Simulation summary

According to PET-MAD-S 1.6 (machine-learned potential), ordered AlAs0.5P0.5 in P-4m2, #115 has a V/N of 22 Å^3/atom.
According to DFT (PBE), Cl substituting for O (site 2 of 3) in TaNb3O8 in Cmmm (1 in 16) has a length of lattice vector a of 6.820 Å, a b-axis length of 7.239 Å, a c-axis length of 6.063 Å, an avg. dopant–NN distance (3 neighbors) of 2.518 Å and a relative variation of the volume per atom of 3.911 %.
At the DFT (PBE) level, FePd3 in Pmmm shows a magnetic moment per atom of 1.0 μB/atom. In experiments on FePd3 (Cu3Au type, Pm-3m), the saturation moment per atom is 1.06 μB (300 K).
At the hybrid DFT (HSE06) level, Cd2 Mn1 S3 in P3m1, #156 (remark: not the ground state) shows a calculated largest spacing between adjacent energy levels near the Fermi level of 1.818 eV, a calculated energy gap between occupied and unoccupied states of 1.818 eV and a maximum atom-resolved spin moment of 4.513 μ_B.
According to DFT (PBE), AlBP2 in Cm has a static dielectric constant ε0 of 11.
According to PW91, the (11-20) surface of wurtzite MgTe in P63mc (11.4 Å film) has an E_vac − E_CBM of 3.2 eV.
At the optB86b-vdW level, S substituting for C in Hf2CO in R-3m (25% S) shows a density of electronic states g(E) within roughly 0.4 eV on either side of the Fermi level of 0.328 states/eV per atom.
According to DFT (PBEsol), the (11-20) surface of Ge3SSeTe in P3m1 (5.9 Å film) has a ⟨dNN⟩ of 2.478 Å, a film thickness t from the outermost nuclear positions of 4.135 Å and a min. internuclear distance of 2.218 Å.
According to DFT (r2SCAN), the (11-20) surface plane of ordered Hf0.5Zr0.5 in P-6m2, #187 (slab thickness = 6.3 Å) (remark: doubtful: it includes the strain energy of another functional's geometry) has a specific surface energy of 1.9 J/m^2.
According to DFT (PBEsol), O8 Si3 Ti1 in P-4, #81 has a highest zone-center phonon frequency of the computed cell of 1161 cm^-1 and an alloy formation enthalpy from the I-42d parent compounds SiO2 and TiO2 of 17.45 meV/atom.
According to DFT (PBEsol), a neutral In_{Al} center in Al1 Ga1 In2 O6 in R3, #146 (40-site supercell, all Δμ = 0 relative to the elemental phases) has an energy of formation of 3.7 eV.
According to HSE03, the (100) surface plane of S2 Se2 Te1 Zn5 in Imm2, #44 (slab thickness = 4.0 Å) has an E_vac − E_CBM of 3.0 eV.